Formula, Symmetry, Functional, Result
CaAuCd, #62, r2SCAN, "solar absorptance of a flat surface 33 %; −Re(ε)/Im(ε) at a wavelength of 633 nm 0.32; spectral reflectance at 633 nm 56 %; T_vis (daylight, 10 nm thick film) 27 %"
Zr2Se, #58, r2SCAN, "solar absorptance of a flat surface 45 %; −Re(ε)/Im(ε) at a wavelength of 633 nm 0.00; spectral reflectance at 633 nm 53 %; T_vis (daylight, 10 nm thick film) 24 %; absolute reflectance anisotropy between polarizations at 633 nm 6 points; second-highest principal plasma energy divided by the highest 0.68"
KSrHg2, #225, r2SCAN, "solar absorptance of a flat surface 24 %; −Re(ε)/Im(ε) at a wavelength of 800 nm 3.57; spectral reflectance at 800 nm 88 %; T_vis (daylight, 10 nm thick film) 74 %; absolute reflectance anisotropy between polarizations at 800 nm 0 points; second-highest principal plasma energy divided by the highest 1"
Pt2Ga3, #164, r2SCAN, "solar absorptance of a flat surface 44 %; −Re(ε)/Im(ε) at a wavelength of 633 nm 0.00; spectral reflectance at 633 nm 47 %; T_vis (daylight, 10 nm thick film) 22 %; absolute reflectance anisotropy between polarizations at 633 nm 5 points; average interband ε_2 from 800 to 2500 nm 19.6"